{"formula": "oxygen vacancy in an O-rich Mo(110)/a-Al2O3/Mo(110) stack (6.2 additional O per nm²)", "case": "within the amorphous Al2O3 layer, d = 6.0 Å from the electrode's outermost plane, interface 1, 3 Al neighbours, 8.9×10¹³ cm^-2", "xc": "hybrid DFT (HSE06)", "remark": "one site in one model; includes a wider rearrangement of the stack; a lone defect's would differ; not checked against measurements", "formation energy at the electrode's Fermi level (against O2 molecules) [eV]": 5.02, "scavenging energy to move this site's O into the electrode (negative if favourable) (between the electrode's inner atoms) [eV]": 4.32, "energy to move this site's O to the nearer interface (negative if favourable) [eV]": 0.54}
{"formula": "indium gallium zinc oxide", "sg": "P2/m", "case": "nearest-neighbor V_O–V_Zn pair, cation-ordered cell, O site with 2 Ga + 2 Zn neighbours and average bond length 1.99 Å, M = 1 μB at charge +1, M = 0 μB at charge 0", "xc": "HISS + one-dimensional multiphonon theory with HSE06 coupling", "remark": "one charge is never the lowest (negative U); near or past the s-wave limit, so it only shows fast capture; such values missed their lab check badly, and real capture can be far faster", "direct multiphonon capture cross-section at 300 K (hole capture at charge 0) [cm²]": 4.9e-14}
{"formula": "calcium difluoride", "sg": "Fm-3m", "case": "1/2[1-10](110) slip, d = 1.92 Å between the atomic planes on either side of the cut", "xc": "PBEsol on r2SCAN geometries", "remark": "not checked against measurements", "unstable stacking fault energy (relaxed only along the normal) [mJ/m²]": 1328}
{"formula": "Si(100)-(2×1), with one OH and one H on each dimer, and every OH on the same side of the row", "case": "band of the antisymmetric Si-O stretch of O bonded to two Si (one mode per cell) at the reacting site after the step O-H* + SiMe3(NMe2) → O-SiMe3* + HNMe2, 1.2 nm² cell", "xc": "DFT (PBEsol)", "remark": "not checked against measurements; the product may have lower forms; rough, from few k-points", "infrared intensity (per cell, summed over both in-plane directions) [km/mol]": 140}
{"formula": "amorphous 2:1:1 indium-gallium-zinc oxide", "case": "O atom (bonded to 1 In, 1 Ga and 2 Zn at 1.91 to 2.13 Å), quenched sample no. 5, free of defects", "xc": "LAK on r2SCAN geometries", "remark": "such values missed their lab check; a learned potential made the glass; the sign means little, as η is near 1", "quadrupole coupling C_Q of ¹⁷O [MHz]": -2.52}
{"formula": "a single Ta adatom on bare MgO(100)", "case": "unreacted with the surface", "xc": "r2SCAN+rVV10", "remark": "this method missed its lab check", "binding energy against the free atom (positive if bound) [eV]": 1.95}
{"formula": "the gas-phase dissociative ionization e⁻ + AlCl(OtBu) → AlCl⁺ + OtBu + 2 e⁻", "xc": "ωB97M-V//ωB97X-D3(BJ)", "remark": "not checked against measurements", "thermochemical threshold energy at 0 K [eV]": 11.99}
{"formula": "clean p(2×2)-reconstructed Si0.5Ge0.5(100) surface with asymmetric dimers", "case": "C atom (bonded to O and 2 C, and to Ge of the surface) of intact adsorbed hexafluoroacetylacetone (enol), surface concentration Γ = 0.82 nm⁻²", "xc": "r2SCAN+rVV10", "remark": "one random arrangement of the alloy", "bond length C-O [Å]": 1.43, "shortest bond length C-C [Å]": 1.49, "longest bond length C-C [Å]": 1.52, "bond length C-Ge (to the surface) [Å]": 2.03, "height above the adsorbate-free surface's top heavy atom [Å]": 1.5}
{"formula": "aluminium", "sg": "Fm-3m", "case": "tensile loading in the [111] direction, uniaxial stress state", "xc": "DFT (r2SCAN)", "volume change (at 1% tensile strain) [%]": 0.5, "volume change (at 2.5% tensile strain) [%]": 1.2, "volume change (at 5% tensile strain) [%]": 2.5, "volume change (at 7.5% tensile strain) [%]": 4.1, "volume change (at 10% tensile strain) [%]": 5.7, "volume change (at 12.5% tensile strain) [%]": 7.5}
{"formula": "C in-diffusion at Ni/Si-terminated NiSi(111)", "case": "axes b < a < c, 1.3 C atoms/nm², from its most stable site on the surface to that up to 2.15 Å deep", "xc": "rev-vdW-DF2 + harmonic transition-state theory", "remark": "not checked against measurements; the saddle leads to a state with a displaced host atom", "log10 of the rate constant in s⁻¹ (200 °C)": -3.9, "log10 of the rate constant in s⁻¹ (300 °C)": -0.9, "log10 of the rate constant in s⁻¹ (400 °C)": 1.2}
{"formula": "S–Pd pair (neutral atoms, isolated)", "case": "lowest electronic state found, relative to the separated-atom limit", "xc": "scalar-relativistic Hartree-Fock", "remark": "not checked against measurements", "interaction energy (1.2 Å apart) [eV]": 39.91, "interaction energy (1.3 Å apart) [eV]": 24.96, "interaction energy (1.4 Å apart) [eV]": 15.40, "interaction energy (1.5 Å apart) [eV]": 9.214, "interaction energy (1.6 Å apart) [eV]": 5.201, "interaction energy (1.8 Å apart) [eV]": 1.051}
{"formula": "Ti in place of one Ni atom in the top plane of the ferromagnetic Ni(111) surface", "xc": "rev-vdW-DF2", "height of Ti above the clean surface's top atoms [Å]": 0.13, "displacement of Ti from the lattice site [Å]": 0.13, "distance from Ti to the nearest Ni [Å]": 2.48, "Bader charge of Ti [e]": 1.22, "change in the slab's magnetic moment [μB]": -3.6, "largest displacement of a host atom [Å]": 0.04}
{"formula": "bare (110) face of RuAl", "case": "C atom (bonded to 3 H and N; one of 6 alike) of intact adsorbed Sn(NMe2)4, surface concentration Γ = 1.00 nm⁻²", "xc": "PBEsol ΔSCF on r2SCAN+rVV10 geometries", "remark": "not checked against measurements; partly dissociated, with a bond stretched by over 18%; at best metastable, as a reacted form is lower", "core-level C 1s binding-energy shift (relative to C bonded to 3 H and N in gaseous Sn(NMe2)4, after adding the adsorbate-free surface's work function) [eV]": -1.09}
{"formula": "gas-phase dissociative ionization e⁻ + Si(nPr)Cl → Si(nPr)⁺ + Cl + 2 e⁻", "xc": "CCSD(T)//ωB97X-D3(BJ)", "remark": "not checked against measurements", "thermochemical threshold energy at 0 K [eV]": 11.20}
{"formula": "single Co atom adsorbed on suspended single-layer black phosphorus", "xc": "hybrid DFT (HSE06)", "remark": "the same atoms are lower as another defect; not checked against measurements", "binding energy of the free neutral atom to the sheet (positive if bound) [eV]": 2.01}
{"formula": "reaction Ru(tmm)(CO)3* → Ru(CO)3* + tmm* on Ru(0001) precovered with 7.5 H per nm²", "case": "1.59 nm² cell, tmm: trimethylenemethane", "xc": "harmonic transition-state theory on optB88-vdW//rev-vdW-DF2", "remark": "the same calculation in rev-vdW-DF2 missed its lab check on clean surfaces' barriers; DFT didn't follow the whole path; may be too fast, as any rise to the separated fragments isn't counted", "log10 of the reaction probability per collision from the gas (300 °C, if the layer doesn't block it)": 0.0}